## Mn2CuAuIn8 in P422, No. 89
MS2 results
remark: not the ground state; doubtful: it includes the strain energy of another functional's geometry
enthalpy of mixing ΔH_mix from the I422 end members MnCuIn4 and MnAuIn4: -3.158 meV per atom